Compound & System & Theory & Remark & Static electronic polarizability (α$_{xx}$ + α$_{yy}$ + α$_{zz}$)/3 [Å³] \\
\hline
gaseous Zn(nBu) & name: butylzinc & ωB97M-V without VV10//ωB97X-D3(BJ) & not checked against measurements & 13.9 \\